First-principles data

We ran r2SCAN meta-GGA on an O atom (bonded to 1 Ga and 3 Zn; 3.20 Å from the defect) at an O vacancy with one H 3.7 Å away (charge -1; as H on metal; the missing O was bonded to 1 In and 2 Zn; the metals nearest to the vacant site are In at 1.7 Å, Zn at 1.8 Å, Zn at 1.9 Å, Zn at 2.5 Å and Zn at 3.2 Å) in low-density amorphous InGaZnO4 (5.24 g/cm³) (remark: not checked against measurements; a learned potential made the glass; metals trap two of the electrons, and in HSE06 such forms are almost never as stable as charge +1; without the cell's charged background, about 0.2 eV higher per unit of positive charge; with the core hole its sign may differ) and found that its ΔEB(O 1s, initial state) with respect to the pristine-film O average is 0.07 eV and its ΔEB(O 1s, initial state) with respect to the same site in the defect-free cell is -0.17 eV. We ran r2SCAN meta-GGA on an O atom (bonded to 4 In; 3.35 Å from the defect) at interstitial H (charge -1; as H on metal; nearest metals In at 1.8 Å, In at 1.9 Å, In at 3.0 Å, In at 3.5 Å and Zn at 3.6 Å) in amorphous In-Zn-O with In:Zn = 5:1 (remark: not checked against measurements; a learned potential made the glass; usually not the lowest form at this charge; without the cell's charged background, about 0.2 eV higher per unit of positive charge; with the core hole its sign may differ) and found that its ΔEB(O 1s, initial state) with respect to the pristine-film O average is 0.02 eV and its ΔEB(O 1s, initial state) with respect to the same site in the defect-free cell is 0.11 eV.